First-principles data

Calculations on the 121Sb Mössbauer spectrum of Pt3Bi2Sb2 in P21/c with r2SCAN yield an isomer shift against InSb (Sb) of -0.51 mm/s, a quadrupole coupling (Sb) of -4.76 mm/s, a field gradient Vzz (Sb) of 10.8 ×10²¹ V/m² and a field gradient's asymmetry (Sb) of 0.43.
With r2SCAN+U, we obtain for K2CoBr2F2 in C2/m, no. 12 a site moments (Co) of 2.52 μB, a site moments (Br) of 0.05 μB and a site moments (F) of 0.04 μB.